DFT results

tetragonal BaNb₄O₆(001) on cubic GaSb(110) was studied in r2SCAN+rVV10, where its shortest distance across equals 2.94 Å and its interface dipole equals -0.79 eV.
hexagonal Mo₂GaC(0001) on monoclinic Bi₂In₄S₉(001) was studied in r2SCAN+rVV10, where its shortest distance across equals 2.35 Å and its interface dipole equals 2.39 eV.
Within r2SCAN+rVV10, fcc Al(100) on orthorhombic Ta₅B₆(010) is found to have a shortest distance across of 2.08 Å.
bcc Nb(111) on tetragonal BaMoO₄(001) was studied in r2SCAN+rVV10, where its shortest distance across equals 1.93 Å and its interface dipole equals 0.80 eV.
cubic C(100) on cubic BaO(100) was studied in r2SCAN+rVV10, where its shortest distance across equals 1.40 Å.
Within r2SCAN+rVV10, I41md NbAs(101) on R-3m YOF(0001) is found to have a shortest distance across of 2.11 Å and an interface dipole of 1.38 eV.
Within r2SCAN+rVV10, cubic NbC(100) on trigonal AgScSe₂(10-10) is found to have a shortest distance across of 2.29 Å and an interface dipole of -1.61 eV.
Within r2SCAN+rVV10, C2/m Nb2Se(001) on P-3m1 La2O3(0001) is found to have a shortest distance across of 2.00 Å and an interface dipole of 0.74 eV.
Within r2SCAN+rVV10, monoclinic Al₂O₃(100) on cubic C(100) is found to have a shortest distance across of 1.48 Å.
B2 ErMg(100) on orthorhombic AgCu₂PS₄(010) was studied in r2SCAN+rVV10, where its shortest distance across equals 2.51 Å and its interface dipole equals -2.17 eV.
Within r2SCAN+rVV10, fcc Ag(100) on cubic BaSe(100) is found to have a shortest distance across of 3.03 Å and an interface dipole of 1.57 eV.
Within r2SCAN+rVV10, B2 TiRe(100) on tetragonal CdSiAs₂(101) is found to have a shortest distance across of 2.44 Å and an interface dipole of 0.31 eV.
Within r2SCAN+rVV10, Fddd TiSi2(010) on P4/nmm PbClF(001) is found to have a shortest distance across of 2.58 Å and an interface dipole of 0.17 eV.
Within r2SCAN+rVV10, bcc Li(110) on monoclinic Ga₂O₃(100) is found to have a shortest distance across of 1.88 Å and an interface dipole of -0.68 eV.
Within r2SCAN+rVV10, Fm-3m Co2MnGe(110) on P-43m Cu3TaSe4(110) is found to have a shortest distance across of 2.30 Å and an interface dipole of -1.17 eV.
Within r2SCAN+rVV10, P63/mmc Ru(10-11) on Pmc21 AlInN2(010) [wurtzite (10-10)] is found to have a shortest distance across of 2.24 Å and an interface dipole of 1.04 eV.
P-6m2 WC(11-20) on Fddd BaAu2P4(001) was studied in r2SCAN+rVV10, where its shortest distance across equals 1.86 Å.
Fm-3m NiSi2(110) on F-43m GaSb(110) was studied in r2SCAN+rVV10, where its shortest distance across equals 2.45 Å and its interface dipole equals 0.27 eV.
rutile RuO₂(100) on chalcopyrite CuInTe₂(110) was studied in r2SCAN+rVV10, where its shortest distance across equals 1.94 Å and its interface dipole equals 0.99 eV.
Within r2SCAN+rVV10, hexagonal BaAg₅(10-10) on tetragonal CuBSe₂(110) is found to have a shortest distance across of 2.27 Å and an interface dipole of -1.56 eV.
hexagonal WN(0001) on orthorhombic GeS(100) was studied in r2SCAN+rVV10, where its shortest distance across equals 2.31 Å and its interface dipole equals 0.94 eV.
tetragonal MoSi₂(110) on orthorhombic Bi₂SiO₅(100) was studied in r2SCAN+rVV10, where its shortest distance across equals 1.69 Å and its interface dipole equals -0.25 eV.
I4/mcm Mo5Si3(100) on F-43m SiC(100) was studied in r2SCAN+rVV10, where its shortest distance across equals 1.85 Å.
Within r2SCAN+rVV10, fcc Co(110) on SiC(110) [F-43m] is found to have a shortest distance across of 1.99 Å and an interface dipole of -0.71 eV.